Crystal & Space group & Functional & Modulus of rigidity (G) [GPa] & Elastic modulus [GPa] & Poisson ratio (ν) & Density [g/cc] & B [GPa] & A$_U$ \\
\hline
Cu2ScF8 & C2/m & DFT (r2SCAN) & 34.6 & 90.6 & 0.31 & 4.13 & 75.5 & 1.7 \\